decomposition of adsorbed cyclo[CH(SiI3)CHCHCHCH] to adsorbed cyclo[CH(SiI2)CHCHCHCH] and adsorbed I on Si-terminated RhSi(011) (MnP structure type, cell axes b < a < c)
functional: r²SCAN+rVV10//rev-vdW-DF2
remark: the same calculation in rev-vdW-DF2 missed its lab check; the barrier may be too low, as DFT didn't follow the whole path
activation barrier relative to the adsorbed reactant: 0.84 eV
ETS relative to the gas-phase reactant: -1.30 eV

HfO2(-111) (monoclinic, hydroxylated, 2.3 terminal OH nm⁻² + 2.3 bridging OH nm⁻²), Hf atom (in C6H16HfN2; bonded to 2 N, and to 3 O of the surface) of the adsorbed product of the step O-H* + O-Hf(NEtMe)3* → (O)2Hf(NEtMe)2* + HNEtMe (earlier: Hf(NEtMe)4 binds at O-H and loses NEtMe as HNEtMe), areal coverage of 0.76 per square nanometer
functional: HSE06 ΔSCF on r²SCAN+rVV10 geometries
remark: its lab check passed, but had no case like this; its calibration, in a metal, may not carry over; the product may have lower forms; less sure for a transition metal in a compound
Hf 4f7/2 core-level binding energy (CLBE, from the surface's pre-adsorption vacuum level, aligned to one measured peak): 20.55 eV

InGaZnO4 quenched into the amorphous state at 3 K ps⁻¹, O atom (bonded to 1 In, 1 Ga and 1 Zn at 1.82 to 2.15 Å), pristine, quenched model 8
functional: r²SCAN
remark: such values missed their lab check; a learned potential made the glass
¹⁷O C_Q: 5.06 MHz
quadrupole asymmetry parameter η: 0.86

chain-C6(ad) → CCCC(ad) + C2(ad) on molybdenum (321), chain-C6: a chain of bare carbon atoms
functional: harmonic transition-state theory on r²SCAN+rVV10//rev-vdW-DF2
remark: the same calculation in rev-vdW-DF2 missed its lab check on barriers; further bonds break past the saddle
base-10 logarithm of the forward reaction rate constant in s⁻¹ at 200 °C: 8.7
base-10 logarithm of the forward reaction rate constant in s⁻¹ at 300 °C: 9.5
base-10 logarithm of the forward reaction rate constant in s⁻¹ at 400 °C: 10.1
log10 of the backward rate constant in site⁻¹ s⁻¹ at 300 °C and unit coverages: 2.8

am-In2O3, In atom (bonded to 6 O; 3.87 Å from the defect) at an O vacancy holding one H (charge -1; as H on metal; the missing O was bonded to 3 In; nearest metals In at 1.8 Å, In at 1.9 Å, In at 2.2 Å, In at 3.5 Å and In at 3.5 Å)
functional: LAK on r²SCAN geometries
remark: such values missed their lab check, which had only other elements; a learned potential made the glass; it may ionize in a larger cell; metals trap two of the electrons, and in HSE06 such forms are almost never as stable as charge +1
C_Q(¹¹⁵In): 316 MHz

GaAs (F-43m), C on As's site at the intrinsic stacking fault on (111), charge -1
functional: r²SCAN (VASP)
remark: not checked against measurements; uncertain by about 0.005 eV from the potential step across the fault
dopant segregation energy at the site closest to the fault plane, taken from the side of the polar fault with the lower dopant energy, negative values meaning segregation is favored: 0.064 eV
minimum segregation energy over sites near the planar fault, for the side of the polar fault on which the defect has the lower energy, negative if bound to the fault: 0.015 eV

titanium trialuminide (#139), chlorine trapped by the aluminum vacancy, lowest-energy Al site, Cl coordinated by 4 Ti and 8 Al, vacancy formation energy included, Cl from HCl releasing H2, Al referenced to the pure element
functional: r²SCAN
remark: not checked against measurements
solution energy without ZPE correction: 2.28 eV
solution energy E_sol including zero-point energy: 2.27 eV

hydroxylated monoclinic ZrO2(-111), with 4.5 bridging OH per nm², reaction C3H9Si* + H2 → C3H10Si + H* at a full inhibitor layer of (dimethylamino)trimethylsilane (bound by SiMe3(NMe2) + H* → SiC3H9* + C2H7N; 3.0 per nm²), 1.33 nm² cell
functional: rev-vdW-DF2//r²SCAN+rVV10
remark: r2SCAN+rVV10 missed its lab check on layers' densities and losses
Ea from the adsorbed state: 2.10 eV
transition-state energy relative to the separated reactants: 2.06 eV
energy of the adsorbed products relative to the separated reactants: 0.84 eV
E(separated products) − E(separated reactants): 1.41 eV
ΔE_des (gaseous product): 0.57 eV

Ta_i in amorphous Ta50Si20N30, optimized from starting points in the largest free-volume pockets, avg. over sites
functional: RPBE on r²SCAN geometries
remark: the same calculation in r2SCAN missed its lab check; a learned potential made the glass; other atoms move most in some hops; some hops don't start from their lowest state; single hops understate the barrier to diffusion
smallest single-jump activation barrier: 1.70 eV
saddle-point solution energy of the lowest-barrier hop vs. bulk Ta: 1.79 eV

OH-terminated α-cristobalite SiO2(101), 4.9 single SiOH/nm², reaction O-TaCl4* + GeH4 → O-TaHCl3* + GeH3Cl (ligand swap with a co-reactant; following O-H* + TaCl5 → O-TaCl4* + HCl; the grafted Ta is bonded to one O and one OH of the surface), 1.63 nm² surface cell
functional: transition-state theory on ωB97M-V//r²SCAN+rVV10
remark: not checked against measurements; the products lie above the transition state
log10 of the rate in s⁻¹ per unoccupied site for gas-phase reactant at 1 Torr crossing the barrier at 100 °C: -8.5
log10 of the rate in s⁻¹ per unoccupied site for gas-phase reactant at 1 Torr crossing the barrier at 200 °C: -6.1
log10 of the rate in s⁻¹ per unoccupied site for gas-phase reactant at 1 Torr crossing the barrier at 300 °C: -4.5
log10 of the rate in s⁻¹ per unoccupied site for gas-phase reactant at 1 Torr crossing the barrier at 400 °C: -3.3
log10 of the rate constant in s⁻¹ from the adsorbed state at 100 °C: -2.9
log10 of the rate constant in s⁻¹ from the adsorbed state at 200 °C: 0.2

Si3N4 on the polar faces of Al0.25Ga0.75N, N atom (bonded to 1 H at 1.04 Å, 2 Si at 1.78 to 1.89 Å and 1 Ga at 2.19 Å; 3.2 Å from the defect's centre; 1.5 Å into the amorphous Si3N4 from the interface at the metal face (0001) of Al0.25Ga0.75N) at interstitial H (charge +1; 1.5 Å into the amorphous Si3N4 from the interface at the metal face (0001) of Al0.25Ga0.75N) in a stack
functional: r²SCAN ΔSCF on HSE06 geometries
remark: atoms' shifts narrowly missed their lab check; one small model of the interface; includes this model's interface dipole
ΔEB(N 1s) with respect to the mean EB inside the Al0.25Ga0.75N without the defect: 1.74 eV

SiCl4/Ru(0001) adsorption system
functional: r²SCAN+rVV10//rev-vdW-DF2
remark: the same calculation in rev-vdW-DF2 missed its lab check
adsorption energy (negative values indicate binding): -0.85 eV
formation energy w.r.t. HCl(g) + SiH4(g) + H2(g): -4.18 eV